Calculated properties

crystal, symmetry, system, method, result
AlPd2Ce, Pnma, -, r2SCAN meta-GGA, d ln M/d ln V 0.84; bulk modulus under hydrostatic loading 92.7 GPa
Au4AgMg, C2/m, -, r2SCAN meta-GGA, DOS at EF 0.26 per eV per atom
GaIr2SrGe, P4/nmm, -, r2SCAN meta-GGA, stiffness coefficient c11 206 GPa; stiffness coefficient c12 89.6 GPa; stiffness coefficient c13 108 GPa; stiffness coefficient c33 194 GPa; stiffness coefficient c44 55.1 GPa; stiffness coefficient c66 62.8 GPa
GaCo4Y4, C2/m, -, r2SCAN meta-GGA, stiffness coefficient c44 25.3 GPa; stiffness coefficient c55 29.4 GPa; stiffness coefficient c66 33.6 GPa; stiffness coefficient c15 3.7 GPa; stiffness coefficient c25 -5.5 GPa; stiffness coefficient c35 -1.5 GPa
NiLa3C4, C2/m, -, r2SCAN meta-GGA, interband imaginary permittivity ε″ at 0.5 eV 35; interband imaginary permittivity ε″ at 0.75 eV 41; interband imaginary permittivity ε″ at 1 eV 36; interband imaginary permittivity ε″ at 1.25 eV 26; interband imaginary permittivity ε″ at 1.5 eV 18; interband imaginary permittivity ε″ at 2 eV 9.2
C18H32N4O4, P-1, -, r²SCAN+rVV10 shifted to the HSE06 gap, "optical absorption edge at 1 μm⁻¹ (direct transitions only) 6.13 eV; calculated absorption onset relative to the band gap 0.15 eV; optical absorption edge at 10 μm⁻¹ (direct transitions only) 6.28 eV; linear absorption coefficient (direct transitions, 589 nm) 0.00 per μm; ideal solar cell efficiency for a 0.5 μm thick absorber with direct absorption only 0.0 %"
MgBa2F6, P-3m1, -, r2SCAN meta-GGA, DOS effective mass md* of the conduction band 2.5 m₀; effective density of states in the conduction band at 300 K 1e+20 cm⁻³; E_CB2 − E_CB1 0.00 eV; effective mass of holes 2.5 m₀; valence band DOS mass 3.6 m₀; Nv at 300 K 1.7e+20 cm⁻³
CuAgRb2F8, Immm, -, r²SCAN + spin-orbit coupling, SOC-induced valence-band spin splitting 0.00 meV; α (VB spin splitting) 0.00 eV Å; conduction-band spin splitting 0.00 meV; conduction-band spin-splitting constant α 0.00 eV Å
HfCs2I5Cl, I4mm, -, r²SCAN+rVV10, hull distance 11 meV atom⁻¹; crystal binding energy relative to isolated atoms 3.48 eV/atom; crystal density 4.93 g/cm³; heat of formation with spin-orbit effects included -1.594 eV/atom
Sn2Ga4CoLa2, I4/mmm, -, r2SCAN meta-GGA, G 36.1 GPa; elastic modulus (E) 92.4 GPa; Poisson's ratio 0.28; crystal density 7.31 g/cm³; bulk modulus under hydrostatic loading 70.0 GPa; universal anisotropy index A^U 0.12
Cs2CdCr4O14·2H2O, P-1, -, r2SCAN meta-GGA, stiffness coefficient c11 30.1 GPa; stiffness coefficient c12 13.8 GPa; stiffness coefficient c13 18.7 GPa; stiffness coefficient c22 35.2 GPa; stiffness coefficient c23 20.8 GPa; stiffness coefficient c33 46.8 GPa
Bi2Pt3Se2, I213, -, r2SCAN meta-GGA, Fermi-level density of states g(EF) in the presence of SOC 0.24 per eV per atom
InSrKCl6, P-31c, -, r²SCAN+rVV10, magnitude of e²qQ/h at the Sr site 24.7 MHz; highest Sr NQR frequency 4.11 MHz; main component Vzz of the EFG tensor at In -0.011 ×10²¹ V/m²; electric field gradient asymmetry η at the indium nucleus 0.00; magnitude of e²qQ/h at the In site 0.201 MHz; highest In NQR frequency 0.034 MHz
SnAu3Mg2Y3, Amm2, Mössbauer signal from 119Sn nuclei, r2SCAN meta-GGA, Sn Mössbauer isomer shift with respect to CaSnO3 or SnO2 1.74 mm/s; tin quadrupole splitting Δ -0.85 mm/s; main component Vzz of the EFG tensor at Sn 10.0 ×10²¹ V/m²; electric field gradient asymmetry η at the tin nucleus 0.36
Cs3PO4, Pnma, -, r²SCAN shifted to the HSE06 gap, "optical absorption edge at 1 μm⁻¹ (direct transitions only) 5.83 eV; calculated absorption onset relative to the band gap 0.64 eV; optical absorption edge at 10 μm⁻¹ (direct transitions only) 6.85 eV; linear absorption coefficient (direct transitions, 589 nm) 0.00 per μm; ideal solar cell efficiency for a 0.5 μm thick absorber with direct absorption only 0.0 %"
GaFe4Y4, C2/m, -, r2SCAN meta-GGA, atomic volume 20.8 A^3/atom